Simulation summary

A (100)-oriented surface of InI (indium(I) iodide) (space group Cmcm) (9.5 Å thick film) was studied in r2SCAN meta-GGA, where its surface energy equals 0.14 J/m^2.
Within GGA-PBE, a (110)-oriented surface of CrB-type YGe (12.0 Å thick film) is found to have an electron work function of 2.48 eV.